Within r²SCAN+D3(BJ), Ba1 Br1 O6 Rb1 Sr1 (R3m, No. 160) (remark: doubtful) is found to have a hole mass (harmonic mean over directions) of 2.699 m_e.